Sc6C2Bi3 (I4/mmm) by LDA => N(E) within ~0.4 eV of EF 0.392 states/eV per atom
SnPdLu (P31m), neutral lutetium self-interstitial, 27-atom cell, μi = μi(pure element) by PBEsol => ΔEf 4.04 eV
TlCdFBr2 (P21/m), sheet, 1 layer by r²SCAN+rVV10 => E_form -1.49 eV/atom
Ga₂Au₄Y₃ (C2/m) by HSE06 => calculated VBM–CBM gap 0.00 eV
Cd2SnGeAs4 (C2) by PBEsol => energy relative to the composition-weighted average of CdSnAs₂ and CdGeAs₂ in their I4̄2d forms 2.924 meV atom⁻¹
Ag2Cu7Al3 (Imm2), (010) surface, 16.6 Å film by HSE06 => workfunction 4.37 eV
AuPd₈Sr₃ (C2/m), neutral strontium vacancy defect (16-fold site), 36-atom cell, μi = μi(pure element) by r2SCAN => ΔEf 2.90 eV
GeP (R-3m), sheet, 1 layer by PET-OMat-S (machine-learned potential) (remark: doubtful: it includes the strain energy of another functional's geometry) => E_form 0.00 eV/atom
NbTaHf₂O₈ (Cmm2), (0 1 0) slab, thickness t = 10.2 Å by HSE06 (remark: doubtful: a label or description may not fit the structure that was computed) => workfunction 3.36 eV
V2TiMoS8 (Pmm2), Pb substituting for V (site 2 of 2), 1 in 4 by rMS-RPBEl => N(E) within ~0.4 eV of EF 0.438 states/eV per atom, near-EF spin polarization 28.80 %, net spin magnetisation per cell 3.059 Bohr magnetons, largest atomic spin magnetic moment 1.084 Bohr magnetons
ScYLi₂Se₄ (P2/m), lead at the scandium position, on 1 of 4 sublattice sites by HSE06 (remark: doubtful: it includes the strain energy of another functional's geometry) => energy of substitution 4.79 eV
Al₃Ni₄Hf (R3̄m), gallium at the aluminum position (8-fold site), on 1 of 12 sublattice sites by r2SCAN => a 4.151 Å, c 20.67 Å, average bond length at the dopant site (8 nearest neighbors) 2.513 Å, lattice volume change on a per-atom basis 0.135 %
La₂Se₃ (lanthanum(III) selenide) (P2₁/m), (0 1 0) slab, thickness t = 10.6 Å by HSE06 => calculated VBM–CBM gap 2.09 eV [experimental value: bulk La2Se3 (I-43d): band gap = 2.3 eV]
AlPtY₂ (P4/mmm), (1 1 0) slab, thickness t = 5.0 Å by PBEsol => surface energy σ 1.28 J/m²
Co₂TiSe₃ (P2₁/m), atomically thin sheet, layer count 2 by r2SCAN => workfunction 5.04 eV
AlScN₂ (C2/m), phosphorus at the nitrogen position (site 1 of 4), on 1 of 16 sublattice sites by PBEsol => energy of substitution 4.20 eV
Ru5Rh7 (P2/m) by HISS => N(E) within ~0.4 eV of EF 0.708 states/eV per atom
FeMn₂As (F4̄3m) by PET-OMat-S (machine-learned potential) => E_form -0.09 eV/atom
Al₄TaTi (I4̄m2), neutral aluminum vacancy defect (next to 8 Al and 4 Ta), 24-atom cell, μi = μi(pure element) by r²SCAN+D3(BJ) => ΔEf 1.84 eV
high-temperature hexagonal barium aluminate, arsenic at the oxygen position (5-fold site), dopant: As, 12.5% by PBEsol+SOC => net spin magnetisation per cell 0.997 Bohr magnetons, largest atomic spin magnetic moment 0.350 Bohr magnetons, highest atom-resolved orbital moment mL in absolute value 0.046 Bohr magnetons
Pt₅Co₃ (P4/mmm) by PBEsol => net spin moment 0.95 μB/atom
La₄SSe₅ (Immm) by r2SCAN => E_form -2.30 eV/atom
Cd6S2Se3Te (P31m), (10-10) surface, 19.3 Å film by MACE-MPA-0 (machine-learned potential) => surface energy σ 0.24 J/m²
NbTaO₅ (P2₁/m), nitrogen at the oxygen position (next to 3 Nb), dopant: N, 5% by PBEsol (remark: doubtful: the moment doesn't fit the electron count, so bands are partly filled on this k-mesh) => net spin magnetisation per cell 0.876 Bohr magnetons, largest atomic spin magnetic moment 0.409 Bohr magnetons